{"formula": "Sc2SeTe2", "sg": "R-3m", "xc": "rVV10", "formation enthalpy [eV per atom]": -1.3}
{"formula": "TiPdTe4", "sg": "P-3m1", "xc": "WC", "remark": "doubtful: it includes the strain energy of another functional's geometry", "formation enthalpy [eV per atom]": -0.5}
{"formula": "ordered Si0.25Ge0.75", "sg": "Imm2", "xc": "PET-MAD-S 1.6 (machine-learned potential)", "formation enthalpy [eV per atom]": 0.0}
{"formula": "Li3Te2", "sg": "P-3m1", "xc": "PBEsol+D3(BJ)", "formation enthalpy [eV per atom]": -0.8}
{"formula": "TiZrSeTe3", "sg": "P3m1", "xc": "rVV10", "formation enthalpy [eV per atom]": -0.7}
{"formula": "CdZn3Se3Te", "sg": "Pmm2", "xc": "DFT (LDA)", "formation enthalpy [eV per atom]": -0.6}
{"formula": "KNaLiVTe4", "sg": "I-4", "xc": "r²SCAN+SOC", "formation enthalpy [eV per atom]": -0.8}
{"formula": "CdHgZnTe3", "sg": "P3m1", "xc": "DFT-PBEsol", "formation enthalpy [eV per atom]": -0.3}
{"formula": "MgHfSb", "sg": "P4/nmm", "xc": "DFT-PBEsol", "formation enthalpy [eV per atom]": -0.5}
{"formula": "gallium orthoarsenate", "sg": "I4_1/amd", "measured": "GaAsO4 (P3121): formation enthalpy = -240.6 kcal/mol, or -1.739 eV/atom (298 K)", "xc": "DFT (LDA)", "remark": "doubtful: it includes the strain energy of another functional's geometry", "formation enthalpy [eV per atom]": -1.6}
{"formula": "SrSnF6", "sg": "P312", "xc": "DFT (LDA)", "remark": "doubtful: it includes the strain energy of another functional's geometry", "formation enthalpy [eV per atom]": -3.3}
{"formula": "ordered In0.2Al0.8Sb", "sg": "Imm2", "xc": "PET-OMat-S (machine-learned potential)", "formation enthalpy [eV per atom]": -0.1}
{"formula": "LiYAuTl", "sg": "F-43m", "xc": "vdW-DF", "formation enthalpy [eV per atom]": -0.4}
{"formula": "FePt2In", "sg": "P4/mmm", "xc": "r²SCAN+rVV10", "remark": "not the ground state; doubtful: it includes the strain energy of another functional's geometry", "formation enthalpy [eV per atom]": -0.3}
{"formula": "RbBa2TaO5", "sg": "Immm", "xc": "optB88-vdW", "formation enthalpy [eV per atom]": -3.2}
{"formula": "Cu2Ge3O8", "sg": "C2/m", "xc": "SOGGA", "remark": "not the ground state", "formation enthalpy [eV per atom]": -1.3}